{"compound": "orthorhombic gadolinium scandium oxide", "system": "-3% [001] uniaxial strain, lateral dimensions fixed", "method": "BEEF-vdW", "highest spin moment of any atom [μB]": 6.759}
{"compound": "KMg4SbBi2", "space_group": "P4/mmm", "system": "+1.6% uniaxial strain parallel to [001]", "method": "LAK", "ΔE vs. the undeformed cell [meV per atom]": 0.824, "stress along the uniaxial loading direction (positive for tension) [GPa]": 0.536}
{"compound": "MgGa2Se2Te2", "space_group": "C2", "method": "LDA", "V/N [Å³ per atom]": 27.3}
{"compound": "CdZn3S4", "space_group": "Amm2", "system": "+0.8% equibiaxial strain in (001)", "method": "PBEsol", "remark": "without LO-TO splitting", "top zone-centre optical mode [cm^-1]": 328}
{"compound": "AgBO2 (silver metaborate)", "space_group": "C2/c", "method": "HSE06+BSE", "real part of the complex refractive index at 589 nm with excitonic effects": 2.008}
{"compound": "Zr2N2O", "space_group": "I4/mmm", "method": "r²SCAN", "remark": "doubtful: two programs disagree under PBEsol", "V/N [Å³ per atom]": 17.8}
{"compound": "Nb3Ni2", "space_group": "I4/mmm", "method": "PBEsol", "remark": "without LO-TO splitting", "top zone-centre optical mode [cm^-1]": 240}
{"compound": "Au2In2Sb", "space_group": "P-3m1", "method": "PET-OMAD-S (machine-learned potential)", "elastic constant C44 [GPa]": 17.36, "Poisson's ratio (Voigt–Reuss–Hill average)": 0.446, "speed of sound (longitudinal, polycrystalline) [km/s]": 2.803, "vt (polycrystal) [km/s]": 0.877, "Debye temperature (elastic) [K]": 104.0}
{"compound": "Fe4PdPt3", "space_group": "C222", "method": "r²SCAN", "density of states within about 0.4 eV of the Fermi energy [states/eV per atom]": 0.701, "spin polarization near the Fermi level [%]": -63.04, "highest zone-center phonon frequency of the computed cell [cm^-1]": 226.0, "highest spin moment of any atom [μB]": 3.278, "mixing energy relative to FePt and FePd in the I41/amd structure [meV per atom]": -10.38}
{"compound": "Cd2Zn2S3Se", "space_group": "Cmm2", "system": "+1.2% uniaxial strain parallel to [010]", "method": "r²SCAN", "calculated band-gap energy [eV]": 1.66}
{"compound": "TiTe3 (titanium tritelluride)", "space_group": "P4/mmm", "method": "HSE06", "calculated band-gap energy [eV]": 0.00}
{"compound": "Ti5MoC3N3", "space_group": "P3m1", "method": "PBEsol", "K0 [GPa]": 295}